Crystal & System & Functional & Remark & O 1s core-level shift (CLS) from the mean O binding energy in the pristine film [eV] \\
\hline
In-Ga-Zn oxide (amorphous, 3:1:2 metal atomic ratio) & O atom (neighbours Ga at 1.85 Å (which has 3 O), Ga at 1.93 Å (4 O), Zn at 2.02 Å (4 O), Zn at 2.49 Å (5 O); 2.69 Å from the defect) at an O vacancy holding one H (charge +1; as H on metal; the missing O was bonded to 1 In, 1 Ga and 2 Zn; nearest metals Ga at 1.7 Å, In at 2.2 Å, Zn at 2.9 Å, Zn at 3.0 Å and Zn at 3.0 Å) & LAK ΔSCF on r²SCAN geometries & not checked against measurements; a learned potential made the glass; includes a lasting rearrangement of the glass; without the cell's charged background, about 0.2 eV higher per unit of positive charge & 0.45 \\